Calculations on LiOsBr6 (space group R-3m) (at 1 GPa) with DFT (r2SCAN) yield a unit cell dimension a of 6.849 Å, a length of lattice vector c of 18.66 Å, a calculated density of 4.446 g/cc and an average nearest-neighbor distance of 2.619 Å. With rVV10, we obtain for C₁₄H₁₀Bi₄ (space group P-1, #2) (remark: doubtful: the k-mesh, or the interpolation on it, may be too coarse) a lowest Γ-point phonon frequency excluding acoustic modes (imaginary reported as negative) of 31.60 cm^-1.